We ran r²SCAN+rVV10 on monoclinic (P21/c) Hf0.5Zr0.5O2 with Sr on 6.25% of the cation sites and W on 6.25% of the cation sites (stress-free, one quasi-random Hf14Zr14Sr2W2O64 cell) and found that its average dynamical charge of Sr, Born (transverse) is 2.64 e, its average dynamical charge of Hf, Born (transverse) is 5.21 e, its average dynamical charge of Zr, Born (transverse) is 5.31 e, its average dynamical charge of W, Born (transverse) is 6.84 e and its average dynamical charge of O, Born (transverse) is -2.60 e.